Simulation summary

Formula & Space group & Case & Functional & Result \\
\hline
Ti$_2$TcO$_6$ & P2/m & - & DFT (r2SCAN) & net magnetic moment 0.00 μB/atom \\
La$_2$Pd$_{17}$ & R-3m & double counting: fixed, bands: pbesol, kelvin: 600 & PBEsol+DMFT at 600 K with a fixed double counting, paramagnetic & paramagnet's gap by DMFT 0.0 eV; mass enhancement by DMFT 1.10; electronic heat capacity coefficient γ by DMFT, per formula unit 60.3 mJ/(mol K²); paramagnet's largest lasting local moment along one axis by DMFT 0.10 μB; largest instantaneous local moment along one axis by DMFT 0.74 μB \\
Mn$_2$PdBi$_2$ & F-43m & - & r2SCAN+rVV10 & net magnetic moment 1.68 μB/atom \\
LaMn$_2$GeSi & I4mm & - & DFT (r2SCAN) & theoretical band gap 0.00 eV \\